Formula; Case; Method; Remark; d_Mo-H (new bond, product state) [Å]
amorphous MoO3 with 4.1 OH per nm² (a model of molybdenum's native oxide), carrying the product of MoOCl4 → MoOCl3* + Cl*; reaction MoOCl3* + H2 → MoHOCl2* + HCl, simulation cell cross-section 1.46 nm²; r²SCAN+rVV10; "one patch of a glass that a learned potential made; the precursor's own reaction is doubtful"; 1.70
AlN(0001), with NH2 on three in four of the top Al atoms and NH3 on the rest, carrying the product of N-H* + MoO2(acac)2 → N-MoO(OH)(acac)2*; reaction MoO(OH)(acac)2* + H2 → MoHO(OH)(acac)* + Hacac, simulation cell cross-section 1.00 nm²; r²SCAN+rVV10; "the polar slab has an unscreened field; the precursor's own reaction is doubtful"; 1.73
Cu2O(100) with 5.6 bridging OH per nm² (a model of copper's native oxide), carrying the product of O-H* + Mo(MeCp)(CO)2(NO) → O-Mo(CO)2(NO)* + MeCpH; reaction Mo(CO)2(NO)* + H2 → Mo(CO)(NO)(H2)* + CO, simulation cell cross-section 1.43 nm²; r²SCAN+rVV10; "the reference surface relaxed to a lower form; the surface rearranged as it relaxed"; 1.78
hydroxylated monoclinic ZrO2(-111), with 4.5 bridging OH per nm², carrying the product of O-H* + Mo(NMe2)4 → O-Mo(NMe2)3* + HNMe2; reaction Mo(NMe2)3* + H2 → MoH(NMe2)2* + HNMe2 (with further changes of bonds), simulation cell cross-section 1.33 nm²; r²SCAN+rVV10; "other bonds change too; the precursor's own reaction is doubtful"; 1.78